the reaction Ti(NH)F* → Ti(HF)N* on N/Ti-terminated TiN(100)
functional: RPBE//rev-vdW-DF2
remark: probably too high; no saddle, and the path may rise further; a reactant or product has no intact minimum
peak energy of the proposed reaction pathway with respect to the adsorbed reactant: 2.57 eV